crystal  symmetry  system  theory  remark  top of the highest hop in which the guest moves (above the lowest guest-vacancy pair) [eV]
cubic TiN  Fm-3m, #225  vacancy-assisted nickel migration, substitutional on the Ti site, paired with V_Ti  RPBE on r²SCAN geometries  not checked against measurements; activation energies built on it missed their lab check  0.02